DFT results

| Crystal | Space group | expt. | Functional | Result |
|---|---|---|---|---|
| NaBaAlH6 | F-43m | - | DFT (r2SCAN) | density 2.83 g cm⁻³; energy relative to competing phases 4 meV atom⁻¹; cohesive energy of the solid 2.71 eV/atom |
| IrGe | Pnma | - | DFT (r2SCAN) | density 14.07 g cm⁻³; energy relative to competing phases -15 meV atom⁻¹; cohesive energy of the solid 5.84 eV/atom; total DOS at the Fermi energy 0.52 per eV per atom |
| Hg7Cd16IrSe16S8 | P1 | - | r2SCAN+rVV10 | density 6.26 g cm⁻³; energy relative to competing phases 87 meV atom⁻¹; cohesive energy of the solid 2.63 eV/atom; total DOS at the Fermi energy 0.00 per eV per atom |
| Pd3Pt2Sb | Cmmm | - | DFT (r2SCAN) | density 14.54 g cm⁻³; energy relative to competing phases 28 meV atom⁻¹; cohesive energy of the solid 4.62 eV/atom; total DOS at the Fermi energy 0.63 per eV per atom |
| chalcopyrite CGSe | - | density = 5.56 g/cm³ (chalcopyrite), cohesive energy = 3.456 eV per atom (heat of atomization) | r2SCAN+rVV10 | density 5.62 g cm⁻³; cohesive energy of the solid 3.70 eV/atom |
| Ti3SbH | Pm-3m | - | DFT (r2SCAN) | density 6.20 g cm⁻³; energy relative to competing phases -9 meV atom⁻¹; cohesive energy of the solid 4.31 eV/atom; total DOS at the Fermi energy 0.68 per eV per atom |
| InSiS3 | P1 | - | r2SCAN+rVV10 | density 3.38 g cm⁻³; energy relative to competing phases 23 meV atom⁻¹; cohesive energy of the solid 4.04 eV/atom |
| Cu9Au5 | R-3m | - | DFT (r2SCAN) | density 13.26 g cm⁻³; energy relative to competing phases 108 meV atom⁻¹; cohesive energy of the solid 3.65 eV/atom; total DOS at the Fermi energy 0.34 per eV per atom |
| Pd2HfGa | P63/mmc | - | DFT (r2SCAN) | density 11.42 g cm⁻³; energy relative to competing phases 16 meV atom⁻¹; cohesive energy of the solid 5.13 eV/atom; total DOS at the Fermi energy 0.54 per eV per atom |
| LuCrB4 | Pbam | - | r2SCAN+rVV10 | density 8.00 g cm⁻³; energy relative to competing phases -136 meV atom⁻¹; cohesive energy of the solid 6.34 eV/atom; total DOS at the Fermi energy 0.03 per eV per atom |
| La3Pt2Zn3 | Cmcm | - | DFT (r2SCAN) | density 8.74 g cm⁻³; energy relative to competing phases 29 meV atom⁻¹; cohesive energy of the solid 4.25 eV/atom; total DOS at the Fermi energy 0.66 per eV per atom |
| In5SnSb3Te | C2221 | - | r2SCAN+rVV10 | density 5.60 g cm⁻³; energy relative to competing phases 10 meV atom⁻¹; cohesive energy of the solid 2.96 eV/atom |
| Ti3Bi2 | R-3m | - | DFT (r2SCAN) | density 8.65 g cm⁻³; energy relative to competing phases 20 meV atom⁻¹; cohesive energy of the solid 3.96 eV/atom; total DOS at the Fermi energy 0.52 per eV per atom |
| BiNi2BP2O10 | P21/m | BiNi2BP2O10 (phase not stated): density = 5.37 g/cm³ (single crystal, calculated from X-ray cell) | r2SCAN+U | density 5.39 g cm⁻³; energy relative to competing phases -6 meV atom⁻¹ |
| Zn3Al2S6 | R3 | - | r2SCAN+rVV10 | density 3.28 g cm⁻³; energy relative to competing phases 38 meV atom⁻¹; cohesive energy of the solid 3.91 eV/atom |
| Mn2Sn3O8 | C2/m | - | r2SCAN+U | density 5.83 g cm⁻³; energy relative to competing phases 57 meV atom⁻¹ |
| Hf3Si | P42/n | - | DFT (r2SCAN) | density 11.82 g cm⁻³; energy relative to competing phases 39 meV atom⁻¹; cohesive energy of the solid 6.49 eV/atom; total DOS at the Fermi energy 0.78 per eV per atom |
| Sr8Y3Cu8RhNb4O32 | P1 | - | r2SCAN+U | density 5.92 g cm⁻³; energy relative to competing phases 60 meV atom⁻¹ |
| Hf2Te3 | R-3 | - | DFT (r2SCAN) | density 8.74 g cm⁻³; energy relative to competing phases 19 meV atom⁻¹; cohesive energy of the solid 4.81 eV/atom; total DOS at the Fermi energy 0.39 per eV per atom |
| Sr2MnSbO6 | I4/m | - | DFT (r2SCAN) | density 5.97 g cm⁻³; energy relative to competing phases -7 meV atom⁻¹; cohesive energy of the solid 5.13 eV/atom |
| Cd3BeS4 | P-43m | - | r2SCAN+rVV10 | density 4.51 g cm⁻³; energy relative to competing phases 46 meV atom⁻¹; cohesive energy of the solid 3.36 eV/atom |
| CaHfN2 | P43212 | - | DFT (r2SCAN) | density 7.66 g cm⁻³; energy relative to competing phases 92 meV atom⁻¹; cohesive energy of the solid 6.23 eV/atom |
| Zr5Sn3P | P63/mcm | - | DFT (r2SCAN) | density 7.34 g cm⁻³; energy relative to competing phases -72 meV atom⁻¹; cohesive energy of the solid 5.55 eV/atom; total DOS at the Fermi energy 0.42 per eV per atom |
| YVO3 | Pnma | - | DFT (r2SCAN) | density 5.56 g cm⁻³; energy relative to competing phases -41 meV atom⁻¹; cohesive energy of the solid 6.77 eV/atom |
| LiSc4O5 | I4/m | - | DFT (r2SCAN) | density 4.22 g cm⁻³; energy relative to competing phases 47 meV atom⁻¹; cohesive energy of the solid 6.37 eV/atom; total DOS at the Fermi energy 0.29 per eV per atom |
| K2ThTe3 | C2/m | - | DFT (r2SCAN) | density 4.86 g cm⁻³; energy relative to competing phases -178 meV atom⁻¹; cohesive energy of the solid 3.91 eV/atom |
| rock-salt titanium monoboride | - | TiB (Pnma): density = 4.5 g/cm³, cohesive energy = 6.05 eV per atom (298 K) | DFT (r2SCAN) | density 4.19 g cm⁻³; cohesive energy of the solid 5.79 eV/atom; total DOS at the Fermi energy 0.566 per eV per atom |
| RhIr7 | Fm-3m | - | DFT (r2SCAN) | density 21.25 g cm⁻³; energy relative to competing phases 3 meV atom⁻¹; cohesive energy of the solid 6.92 eV/atom; total DOS at the Fermi energy 0.92 per eV per atom |
| Sc3BiO | Pm-3m | - | r2SCAN+rVV10 | density 6.65 g cm⁻³; energy relative to competing phases 241 meV atom⁻¹; cohesive energy of the solid 5.07 eV/atom; total DOS at the Fermi energy 1.04 per eV per atom |
| SrGaH5 | Pnma | - | DFT (r2SCAN) | density 3.06 g cm⁻³; energy relative to competing phases 24 meV atom⁻¹; cohesive energy of the solid 2.63 eV/atom |
| MgZn4Se5 | I-4 | - | DFT (r2SCAN) | density 4.83 g cm⁻³; energy relative to competing phases 8 meV atom⁻¹; cohesive energy of the solid 2.99 eV/atom |
| Mg3Au2Sn | P-3m1 | - | DFT (r2SCAN) | density 8.42 g cm⁻³; energy relative to competing phases 95 meV atom⁻¹; cohesive energy of the solid 2.94 eV/atom; total DOS at the Fermi energy 0.27 per eV per atom |